DFT (PBEsol) run on SnSi6C3Ge4 in Cm, -0.75% uniaxial strain along [100] finished: longest distance from Ge to its first shell of neighbours = 2.754 Å
r2SCAN meta-GGA run on Hf4Ti2SiGe3 in Amm2 finished: longest distance from Ge to its first shell of neighbours = 2.835 Å